Computed values

crystal & space group & system & method & remark & result \\
\hline
Mn2Zr2CGe2 & I4/mmm & (100) slab, slab thickness = 5.7 Å & HSE06 hybrid DFT & - & total magnetic moment per atom 1.15 μ_B/atom \\
Ba2AuO2Br & R-3m & (11-20) slab, slab thickness = 6.4 Å & HSE06 hybrid DFT & - & surface formation energy 0.47 J/m² \\
Hf3Si2 & P4/mbm & Rh incorporated on the Si sublattice, 1 in every 12 substituted & HSE06 hybrid DFT & - & near-Fermi-level density of states (DOS, window half-width ≈ 0.4 eV) 0.529 states/eV per atom \\
Ga6Te4SeS & Cm & sheet, 1 layer & rVV10 & doubtful & EA 4.10 eV \\
lautite (CuAsS) & - & (110) slab, slab thickness = 7.1 Å & HSE06 hybrid DFT & doubtful: it includes the strain energy of another functional's geometry & surface formation energy 0.62 J/m² \\
AgNO3 & P2_12_12 & (001) slab, slab thickness = 5.1 Å & r2SCAN meta-GGA & - & EA 4.11 eV \\
Pd2AuAg2In2 & C2/m & (100) slab, slab thickness = 9.1 Å & r2SCAN meta-GGA & - & E_vac − E_F 4.16 eV \\
Zr4SnSe10 & C2/m & sheet, 1 layer & r²SCAN+D3(BJ) & - & ΔH_f -1.24 eV per atom \\